Simulation summary

Compound; Case; Method; Remark; Result
bare monoclinic HfO2(001); "O atom (bonded to H and C, and to 2 Hf of the surface; donating an H bond to O) of intact adsorbed EtOH, coverage 0.95 per nm²"; HSE06 ΔSCF on r2SCAN+rVV10 geometries; "its lab check passed, but had no case like this; the surface is metastable, as it has a lower form; at best metastable, as a reacted form is lower"; "O 1s core-level binding energy (CLBE, from the surface's pre-adsorption vacuum level, aligned to one measured peak) 539.38 eV; ΔE_B(O 1s) relative to the substrate line 3.34 eV"
low-cristobalite SiO2 (101) facet terminated by single silanols at 4.9/nm²; "surface O atom (bonded to H and Si, and to Al of the adsorbate; 0.1 Å above the adsorbate-free surface's top heavy atom) beside intact adsorbed Al(NMe2)3, coverage 0.61 × 10¹⁴ cm⁻²"; HSE06 ΔSCF on r2SCAN+rVV10 geometries; "its lab check passed, but had no case like this; at best metastable, as a reacted form is lower"; "O 1s core-level binding energy (CLBE, from the surface's pre-adsorption vacuum level, aligned to one measured peak) 539.97 eV; ΔE_B(O 1s) relative to the substrate line 2.02 eV"
clean amorphous InGaZnO4 surface; "surface O atom (bonded to Ga, and to Mo of the adsorbate; 0.2 Å below the adsorbate-free surface's top heavy atom) beside intact adsorbed MoF6, coverage 0.86 × 10¹⁴ cm⁻²"; r2SCAN ΔSCF on r2SCAN+rVV10 geometries; "its lab check passed, but had no case like this; one small patch, and a learned potential made the glass; partly dissociated, with a bond stretched by over 18%; a bond of the surface opens; less sure, as electrons probably drifted into a level that the hole pulls down"; "O 1s core-level binding energy (CLBE, from the surface's pre-adsorption vacuum level, aligned to one measured peak) 538.10 eV; ΔE_B(O 1s) relative to the substrate line 2.06 eV; O 1s core-level shift from the substrate line (final-state part only) 0.09 eV"
Ru(0001) with a quarter monolayer of atomic oxygen adsorbed at hcp hollows in a (2×2) arrangement; "surface O atom (bonded to 3 Ru, and to Hf of the adsorbate; 0.2 Å above the adsorbate-free surface's top heavy atom) beside the adsorbed product of the step Hf(NMe2)4 → Hf(NMe2)3* + NMe2*, coverage 0.99 × 10¹⁴ cm⁻²"; r2SCAN ΔSCF on r2SCAN+rVV10 geometries; "its lab check passed, but had no case like this; the product may have lower forms"; oxygen 1s electron binding energy below the Fermi level after calibration against a single experimental peak 530.69 eV
hydroxylated α-Al2O3(0001) surface with 15.3 bridging OH groups per nm²; "surface O atom (bonded to 2 Al, and to Ti of the adsorbate; accepting an H bond from O; level with the adsorbate-free surface's top heavy atom) beside the adsorbed product of the step O-H* + TiCl4 → O-TiCl3* + HCl, coverage 0.73 × 10¹⁴ cm⁻²"; r2SCAN ΔSCF on r2SCAN+rVV10 geometries; "its lab check passed, but had no case like this; the product may have lower forms"; "O 1s core-level binding energy (CLBE, from the surface's pre-adsorption vacuum level, aligned to one measured peak) 534.24 eV; ΔE_B(O 1s) relative to the substrate line 0.00 eV; ΔBE_initial(O 1s) vs. substrate peak 0.63 eV; O 1s core-level shift from the substrate line (final-state part only) -0.63 eV"
pristine rhodium (111) substrate; O atom (bonded to 3 Rh of the surface) of reacted RuO4 (split into O3Ru (on Rh) and O (on Rh)), coverage 1.01 × 10¹⁴ cm⁻²; r2SCAN ΔSCF on r2SCAN+rVV10 geometries; "its lab check passed, but had no case like this; other products may be lower"; oxygen 1s electron binding energy below the Fermi level after calibration against a single experimental peak 529.83 eV
amorphous Al2O3 sandwiched between TiN(001) electrodes; "O atom (bonded to 3 Al at 1.76 to 1.92 Å; 4.1 Å into the amorphous Al2O3 from the electrode's outer plane) in a stack"; PBEsol ΔSCF on r2SCAN geometries; "atoms' shifts narrowly missed their lab check; one small model of the interface; the stack has a lower, rebuilt form; the oxide's binding energies are probably too high"; O 1s CEBE (zero at E_F, scale calibrated to one measured line) 532.13 eV
fluorinated anatase TiO2(001), with 4.7 terminal F per nm²; -; r2SCAN ΔSCF on r2SCAN+rVV10 geometries; "its lab check passed, but had no case like this; the real surface's full reconstruction is left out"; vacuum-referenced O 1s XPS binding energy of the interior component at a depth of roughly 5 Å (calibrated to a single measured peak) 536.61 eV
hydroxylated (0001) surface of wurtzite ZnO with 5.6 bridging OH groups per nm²; "surface O atom (bonded to H and 2 Zn; accepting an H bond from O; 0.2 Å above the adsorbate-free surface's top heavy atom) beside reacted acetic acid (split into C2H3O2 (on Zn) and H (on O)), coverage 0.92 × 10¹⁴ cm⁻²"; r2SCAN ΔSCF on r2SCAN+rVV10 geometries; "the slab has an unscreened polarization field; the slab's own field lowers the top's lines by roughly 0.2 eV against the substrate's; other products may be lower"; "O 1s core-level binding energy (CLBE, from the surface's pre-adsorption vacuum level, aligned to one measured peak) 534.72 eV; ΔE_B(O 1s) relative to the substrate line 1.45 eV; ΔBE_initial(O 1s) vs. substrate peak 0.40 eV"
pristine molybdenum (110) substrate; O atom (bonded to H and C, and to Mo of the surface) of intact adsorbed MeOH, coverage 0.89 × 10¹⁴ cm⁻²; PBEsol ΔSCF on r2SCAN+rVV10 geometries; at best metastable, as a reacted form is lower; oxygen 1s electron binding energy below the Fermi level after calibration against a single experimental peak 533.49 eV
bare (0001)-oriented slab of hexagonal La2O3; -; r2SCAN ΔSCF on r2SCAN+rVV10 geometries; "its lab check passed, but had no case like this; the substrate's O line converged slowly"; vacuum-referenced O 1s XPS binding energy of the interior component at a depth of roughly 5 Å (calibrated to a single measured peak) 533.14 eV
pristine MgO (100) facet; "surface O atom (bonded to 4 Mg, and to Zr of the adsorbate; 0.5 Å above the adsorbate-free surface's top heavy atom) beside intact adsorbed ZrCl4, coverage 0.71 × 10¹⁴ cm⁻²"; PBEsol ΔSCF on r2SCAN+rVV10 geometries; "its lab check passed, but had no case like this; a bond of the surface opens"; "O 1s core-level binding energy (CLBE, from the surface's pre-adsorption vacuum level, aligned to one measured peak) 535.78 eV; ΔE_B(O 1s) relative to the substrate line 1.74 eV"
pristine tungsten (110) substrate; "O atom (bonded to Ru, and to 3 W of the surface; one of 3 alike) of intact adsorbed RuO4, coverage 0.88 × 10¹⁴ cm⁻²"; r2SCAN ΔSCF on r2SCAN+rVV10 geometries; "its lab check passed, but had no case like this; partly dissociated, with a bond stretched by over 18%; at best metastable, as a reacted form is lower"; oxygen 1s electron binding energy below the Fermi level after calibration against a single experimental peak 531.14 eV
pristine RuAl (110) facet; O atom (bonded to C, and to Al and Ru of the surface) of intact adsorbed HCHO, coverage 1.00 × 10¹⁴ cm⁻²; r2SCAN ΔSCF on r2SCAN+rVV10 geometries; its lab check passed, but had no case like this; oxygen 1s electron binding energy below the Fermi level after calibration against a single experimental peak 531.12 eV
amorphous Si3N4 with 4.3 NH2 and 4.3 NH per nm²; "O atom (in CH3O3S; bonded to S, and to Si of the surface) of reacted MeSO3H (split into CH3O3S (on Si) and H (on N)), coverage 0.86 per nm²"; PBEsol ΔSCF on r2SCAN+rVV10 geometries; "its lab check passed, but had no case like this; one small patch, and a learned potential made the glass; the surface is metastable, as it has a lower form; other products may be lower"; O 1s core-level binding energy (CLBE, from the surface's pre-adsorption vacuum level, aligned to one measured peak) 537.35 eV
bare Si(100), with buckled dimers (p(2×2)); O atom (bonded to C, and to Si of the surface) of intact adsorbed acetone, coverage 0.85 per nm²; HSE06 ΔSCF on r2SCAN+rVV10 geometries; -; O 1s core-level binding energy (CLBE, from the surface's pre-adsorption vacuum level, aligned to one measured peak) 535.85 eV
pristine TiN (100) facet; "O atom (in C8H10O2Ru; bonded to C, and to Ti of the surface; O-C 1.19 Å, O-surface Ti 2.24 Å) of the adsorbed product of the step Ru(dmbd)(CO)3 → Ru(dmbd)(CO)2* + CO* (dmbd = 2,3-dimethylbutadiene), coverage 0.86 × 10¹⁴ cm⁻²"; PBEsol ΔSCF on r2SCAN+rVV10 geometries; "its lab check passed, but had no case like this; the product may have lower forms"; oxygen 1s electron binding energy below the Fermi level after calibration against a single experimental peak 532.93 eV
monoclinic HfO2(001)/amorphous SiO2 stack; mean line of the regular O atoms inside the amorphous SiO2 in a stack; HSE06 ΔSCF; "one small model of the interface; includes this model's interface dipole"; core-level O 1s binding energy (from the valence band maximum of monoclinic HfO2, calibrated to one measured line) 529.23 eV
distorted form of the adsorbate-free c-TaN(100) surface; "O atom (bonded to C; one of 2 alike) of intact adsorbed Mo(CO)6, coverage 0.65 × 10¹⁴ cm⁻²"; RPBE ΔSCF on r2SCAN+rVV10 geometries; "its lab check passed, but had no case like this; the thin slab distorts; the surface is metastable, as it has a lower form; the slab is probably too thin, so it may be 0.4 eV off; a charge-transfer final state, so the main line may lie higher"; oxygen 1s electron binding energy below the Fermi level after calibration against a single experimental peak 532.83 eV
amorphous HfO2 sandwiched between TiN(001) electrodes; "O atom (bonded to 1 Al at 1.84 Å and 2 Hf at 2.01 to 2.15 Å; bonded to the added Al; 4.4 Å into the amorphous HfO2 from the electrode's outer plane) at Al on N's site (2.6 Å into the amorphous HfO2 from the electrode's outer plane) in a stack"; PBEsol ΔSCF on r2SCAN geometries; "atoms' shifts narrowly missed their lab check; one small model of the interface; the stack has a lower, rebuilt form; includes a wider rearrangement of the stack; atoms move off their sites; the oxide's binding energies are probably too high"; O 1s CEBE (zero at E_F, scale calibrated to one measured line) 531.89 eV
Ir(111) surface with a 1/4 ML (2×2) oxygen overlayer in fcc hollow sites; "surface O atom (bonded to H and Ir, and to Si of the adsorbate; donating an H bond to Cl; 1.0 Å above the adsorbate-free surface's top heavy atom) beside reacted SiHCl3 (split into Cl2Si (on Ir and O), H (on O) and Cl (on Ir)), coverage 0.98 × 10¹⁴ cm⁻²"; r2SCAN ΔSCF on r2SCAN+rVV10 geometries; "its lab check passed, but had no case like this; other products may be lower"; oxygen 1s electron binding energy below the Fermi level after calibration against a single experimental peak 531.58 eV
bare NiSi(010), in the setting Pnma, whose b is the shortest axis; O atom (bonded to H and C, and to Si of the surface) of intact adsorbed iPrOH, coverage 0.89 per nm²; r2SCAN ΔSCF on r2SCAN+rVV10 geometries; "its lab check passed, but had no case like this; the thin slab distorts; the surface is metastable, as it has a lower form"; oxygen 1s electron binding energy below the Fermi level after calibration against a single experimental peak 533.83 eV
HfO2 (amorphous) between the (0001) faces of two ruthenium electrodes; "O atom (bonded to 2 Hf at 2.00 to 2.03 Å and 1 Ru at 2.32 Å; 2.4 Å into the amorphous HfO2 from the electrode's outer plane) in a stack"; r2SCAN ΔSCF; "atoms' shifts narrowly missed their lab check; one small model of the interface; the stack has a lower, rebuilt form; the oxide's binding energies are probably too high"; O 1s CEBE (zero at E_F, scale calibrated to one measured line) 530.14 eV
metal-insulator-metal stack of amorphous HfO2 and amorphous SiO2 with TiN(001) electrodes (oxygen excess of 1.7 nm⁻²); "O atom (bonded to 2 Si at 1.63 to 1.65 Å with an angle of 125°; 3.9 Å into the amorphous SiO2 from the electrode's outer plane) in a stack"; r2SCAN ΔSCF; "atoms' shifts narrowly missed their lab check; one small model of the interface; the oxide's binding energies are probably too high"; O 1s CEBE (zero at E_F, scale calibrated to one measured line) 532.21 eV
bare NiAl(110); "O atom (in CO; bonded to C) of reacted COS (split into CO (on Ni) and S (on Al and Ni)), coverage 1.08 per nm²"; PBEsol ΔSCF on r2SCAN+rVV10 geometries; "its lab check passed, but had no case like this; other products may be lower"; oxygen 1s electron binding energy below the Fermi level after calibration against a single experimental peak 532.43 eV
a-Al2O3 between two W(110) contacts (6.2 extra O/nm²); "O atom (bonded to 1 Al at 1.74 Å and 3 W at 2.03 to 2.41 Å; 1.2 Å outside the electrode's outer plane) in a stack"; LAK ΔSCF on r2SCAN geometries; "atoms' shifts narrowly missed their lab check; one small model of the interface; the stack has a lower, rebuilt form; the oxide's binding energies are probably too high"; O 1s CEBE (zero at E_F, scale calibrated to one measured line) 531.37 eV